Computed values

Compound; Symmetry; System; Theory; Remark; Result
BaSb2O6; No. 162; hydrogen at an interstitial site; r2SCAN with HSE06 band edges; further charges may be stable; "N_unpaired (q = +1) 0.00; N_unpaired (q = 0) 1"
ZnCa2BaS4; No. 63; sulfur vacancy, under growth conditions most conducive to the defect, on the 4a site at (0, 0, 0); r2SCAN with HSE06 band edges; "further charges may be stable; The perfect crystal gains by a distortion that a defect or a carrier set off in another calculation, so it is probably unstable at 0 K, and these numbers are for the undistorted form"; formation energy with the Fermi level at midgap 0.98 eV
Mg3Yb4H14; No. 189; (20-21) face, top layer 3 H (out of 5 H), then H, from the bulk band edges; r2SCAN; -; ionization potential 2.73 eV
dolomite-type BaTiB2O6; -; oxygen vacancy; r2SCAN with HSE06 band edges; "further charges may be stable; The perfect crystal gains by a distortion that a defect or a carrier set off in another calculation, so it is probably unstable at 0 K, and these numbers are for the undistorted form"; "N_unpaired (q = +2) 0.00; N_unpaired (q = +1) 1"